DFT results

| compound | space group | functional | calculated band gap [eV] |
|---|---|---|---|
| HfZrSr2O6 | #225 | PBE+rVV10L | 3.52 |